{"formula": "ScRuSb", "sg": "Pnma, No. 62", "case": "Ru-99 Mossbauer data", "xc": "r²SCAN", "isomer shift against Ru metal (Ru) [mm/s]": -0.53, "quadrupole coupling (Ru) [mm/s]": -0.54, "field gradient Vzz (Ru) [×10²¹ V/m²]": -6.98, "field gradient's asymmetry (Ru)": 0.89}